Calculated properties

At the ωB97X-D3(BJ) level, the transition state of the gas-phase protolysis MoF5 + H2O2 → Mo(OOH)F4 + HF (doublet path) shows an interatomic distance R(H-F) of the incipient bond of 1.12 Å and a H–F Mayer bond order (forming bond) of 0.53.
At the ωB97X-D3(BJ) level, the pre-reaction complex of the gas-phase protolysis PtF₆ + H₂O₂ → Pt(OOH)F₅ + HF (triplet) shows a H-F bond distance (bond that forms during the reaction) of 1.20 Å and a Mayer bond order of the H–F bond formed in the reaction of 0.41.
According to ωB97X-D3(BJ), the product complex (PC) for RuH(O)F₃ + H₂ → RuH₂(O)F₂ + HF (protolysis, gas phase) (singlet) has a H-F bond distance (bond that forms during the reaction) of 0.95 Å and a Mayer bond order of the H–F bond formed in the reaction of 0.91.
At the ωB97X-D3(BJ) level, the reactant-side complex (gas-phase silylation, RuF₅ + SiHCl₃ → Ru(SiCl₃)F₄ + HF) (quartet) shows a H-F bond distance (bond that forms during the reaction) of 2.63 Å and a Mayer bond order of the H–F bond formed in the reaction of 0.00.
At the ωB97X-D3(BJ) level, the product complex of the gas-phase protolysis AlHF2 + H2 → AlH2F + HF (singlet) shows a H-F bond distance (bond that forms during the reaction) of 0.96 Å and a Mayer bond order of the H–F bond formed in the reaction of 0.86.
At the ωB97X-D3(BJ) level, the entrance-channel complex of the protolysis PtF₆(g) + HN(CH₃)₂(g) → Pt(N(CH₃)₂)F₅(g) + HF(g) (triplet) shows a H-F bond distance (bond that forms during the reaction) of 1.51 Å and a Mayer bond order of the H–F bond formed in the reaction of 0.18.
At the ωB97X-D3(BJ) level, the transition state for the gas-phase protolysis reaction TiFI₃ + HI → TiI₄ + HF (singlet path) shows an interatomic distance R(H-F) of the incipient bond of 1.25 Å and a H–F Mayer bond order (forming bond) of 0.32.
At the ωB97X-D3(BJ) level, the product complex (PC) for PtF₆ + CH₃CH₂OH → Pt(CH₃CH₂O)F₅ + HF (protolysis, gas phase) (triplet) shows a H-F bond distance (bond that forms during the reaction) of 0.94 Å and a Mayer bond order of the H–F bond formed in the reaction of 0.92.